formula	symmetry	method	bulk modulus [GPa]
orthorhombic Zn4SSe2Te	Amm2, orthorhombic	LDA	69
tetragonal VW2NbSi8	P4/mmm, tetragonal	PET-OMat-S (machine-learned potential)	188
Sn2GeSi	Cm	PET-MAD-S 1.6 (machine-learned potential)	58
tetragonal Cd5S2SeTe2	I-4m2, tetragonal	GGA-PBEsol	50
triclinic AuInTe2	P1, triclinic	SevenNet-0+D3(BJ) (machine-learned potential)	33
TiPdZn2	F-43m	PET-MAD-S 1.6 (machine-learned potential)	133
trigonal WMoSi2C4	P3m1, trigonal	PET-OMat-S (machine-learned potential)	214
tetragonal Ti2AuNi3Al2	P-4m2, tetragonal	MACE-MPA-0 (machine-learned potential)	154
tetragonal Ni2PdSn	P4/mmm, tetragonal	GGA-PBEsol	185
cubic Hf2MoPt	Fm-3m, cubic	PET-OMAD-S (machine-learned potential)	178
trigonal Sr2LaFe2RuO9	P-3m1, trigonal	GGA-PBEsol	182
monoclinic Zr2PSeS	P2/m, monoclinic	HSE06+D3(BJ)	64